Computed values

At the r2SCAN level, WS3 (space group Pm-3m) (+1.2% biaxial strain in the (111) plane) shows a strain energy Es of 2.688 meV/atom and a mean in-plane normal stress in the tension-positive convention of 1.456 GPa.
At the PET-OMat-S (machine-learned potential) level, δ-TiN (-1.5% biaxial strain parallel to (001)) shows a strain energy Es of 8.383 meV/atom and a mean in-plane normal stress in the tension-positive convention of -9.726 GPa.
According to GFN1-xTB (tight binding), CaF2-type NiSi2 (uniaxial [110] strain of -2.25%, laterally clamped) has a strain energy Es of 3.030 meV/atom and a uniaxial stress (tension positive) of -2.976 GPa.
According to MACE-MPA-0 (machine-learned potential), Mg4ReN4 (space group #215) (+1.5% biaxial strain parallel to (001)) has a strain energy Es of 3.547 meV/atom and a mean in-plane normal stress in the tension-positive convention of 2.855 GPa.
At the EAM (force field) level, fcc Ni (uniaxially strained by -2.25% along [110]) shows a strain energy Es of 4.230 meV/atom and a uniaxial stress (tension positive) of -5.829 GPa.
According to PET-OMAD-S (machine-learned potential), ZnSiN2 (space group #160) (uniaxially strained by -1.5% along [11-20]) has a strain energy Es of 1.915 meV/atom and a uniaxial stress (tension positive) of -3.864 GPa.
At the PET-OMAD-S (machine-learned potential) level, Ti3Mo3C4Si2 (space group P3m1) (+1.6% biaxial strain in the (0001) plane) shows a strain energy Es of 4.790 meV/atom and a mean in-plane normal stress in the tension-positive convention of 3.993 GPa.
At the PET-OMAD-S (machine-learned potential) level, In2Ga2SeTe3 (space group #42) (+2.4% biaxial strain parallel to (001)) shows a strain energy Es of 5.545 meV/atom and a mean in-plane normal stress in the tension-positive convention of 1.304 GPa.
According to PET-OMat-S+D3(BJ) (machine-learned potential), SnS2 (space group #227) (uniaxially strained by -1.6% along [111]) has a strain energy Es of 1.618 meV/atom and a uniaxial stress (tension positive) of -1.402 GPa.
At the PET-OMAD-S+D3(BJ) (machine-learned potential) level, Hg4GaVO8 (space group F222) (+3.6% shear strain between [001] and [010]) shows a strain energy Es of 0.244 meV/atom and a shearing stress of 0.163 GPa.
According to PBEsol, PbSbS2Br (space group #12) (uniaxially strained by -1% along [100]) has a strain energy Es of 0.337 meV/atom and a uniaxial stress (tension positive) of -0.389 GPa.
According to CHGNet 0.3.0 (machine-learned potential), PbZrO3 (space group P4mm) (+1.5% biaxial strain in the (100) plane) has a strain energy Es of 3.666 meV/atom and a mean in-plane normal stress in the tension-positive convention of 2.425 GPa.
At the vdW-DF-cx level, BaSe3 (space group #113) (+1.5% biaxial strain parallel to (001)) shows a strain energy Es of 3.070 meV/atom and a mean in-plane normal stress in the tension-positive convention of 1.185 GPa.
According to MACE-MPA-0 (machine-learned potential), Hf4Zr3Mn (space group #25) (under +3.38% shear between [001] and [010]) has a strain energy Es of 1.720 meV/atom and a shearing stress of 0.737 GPa.
According to SevenNet-l3i5 (machine-learned potential), NaFeO2 (space group C2/m) (+0.8% biaxial strain in the (100) plane) has a strain energy Es of 0.894 meV/atom and a mean in-plane normal stress in the tension-positive convention of 1.593 GPa.
At the MACE-MPA-0 (machine-learned potential) level, BaMnSb2 (space group I4/mmm) (-1.2% biaxial strain in the (001) plane) (remark: not the ground state) shows a strain energy Es of 1.753 meV/atom and a mean in-plane normal stress in the tension-positive convention of -0.770 GPa.
At the PBE level, Cd3Hg2S3Se2 (space group #160) (-1.5% (0001) biaxial strain, out-of-plane dimension fixed) shows a strain energy Es of 4.507 meV/atom and a mean in-plane normal stress in the tension-positive convention of -1.784 GPa.
According to PBE, NaAg4Br5 (space group #12) (+0.8% biaxial strain parallel to (001)) has a strain energy Es of 0.358 meV/atom and a mean in-plane normal stress in the tension-positive convention of 0.312 GPa.
At the PET-OMat-S (machine-learned potential) level, Hf3Zr4N7 (space group #12) (+2% biaxial strain parallel to (100)) shows a strain energy Es of 12.07 meV/atom and a mean in-plane normal stress in the tension-positive convention of 8.017 GPa.
According to PET-OMAD-S (machine-learned potential), TlSbPBr (space group #160) (+1.6% (0001) biaxial strain, out-of-plane dimension fixed) has a strain energy Es of 3.191 meV/atom and a mean in-plane normal stress in the tension-positive convention of 1.116 GPa.
At the PET-OMAD-S (machine-learned potential) level, LiTaO3 (space group #63) (-3% biaxial strain parallel to (100)) shows a strain energy Es of 16.10 meV/atom and a mean in-plane normal stress in the tension-positive convention of -6.684 GPa.
According to CHGNet 0.3.0+D3(BJ) (machine-learned potential), 4H-SiC (+0.75% biaxial strain parallel to (0001)) has a strain energy Es of 1.236 meV/atom and a mean in-plane normal stress in the tension-positive convention of 2.553 GPa.
At the PET-MAD-S 1.6 (machine-learned potential) level, wurtzite GaP (space group P63mc) (+4.5% biaxial strain in the (11-20) plane) shows a strain energy Es of 42.69 meV/atom and a mean in-plane normal stress in the tension-positive convention of 7.102 GPa.
At the PET-OMat-S+D3(BJ) (machine-learned potential) level, MgZnO2 (space group #166) (uniaxial [0001] strain of -2.25%, laterally clamped) shows a strain energy Es of 4.882 meV/atom and a uniaxial stress (tension positive) of -7.244 GPa.